reaction RuO(Cp)* → RuO* + (Cp)* on Ru(0001) by RPBE//rev-vdW-DF2 (remark: only an estimate, as no saddle converged) → forward barrier Ea,fwd, referenced to the adsorbed reactant 1.37 eV
Co(CO)3(NO)/a-Al2O3 with 7.2 surface OH groups per nm², undissociated, 0.90 molecules/nm² by r2SCAN+rVV10 (remark: one small patch, and a learned potential made the glass; the surface is metastable, as it has a lower form) → shortest O-H···O hydrogen bond length, from surface H to acceptor O 1.97 Å, largest Co-C bond length change upon adsorption -0.017 Å
SiHN(C(CH3)(NCH(CH3)2))(CH(CH3)2)* → SiN(C(CH3)(NCH(CH3)2))(CH(CH3)2)* + H* on Cu(111) by harmonic transition-state theory on r2SCAN+rVV10//rev-vdW-DF2 (remark: the same calculation in rev-vdW-DF2 missed its lab check on barriers) → log10 kf(200 °C) in s⁻¹ 10.5, log10 kf(300 °C) in s⁻¹ 11.0, log10 kf(400 °C) in s⁻¹ 11.4, log10 of the reverse reaction rate per site in s⁻¹ at unit coverages and 300 °C 8.8
Si (silicon), fluorine interstitial defect neighboring arsenic at a substitutional site, charge +1, spin 1/2, about Cs symmetry, nucleus: Si with 4 Si at 2.32 to 2.35 Å, 2.32 Å from the atom with the most spin, mean of 2 alike by r2SCAN on HSE06 geometries (remark: this charge is never the stable one; probably depends on the cell's size) → Voronoi atomic spin population ρ 0.038 electrons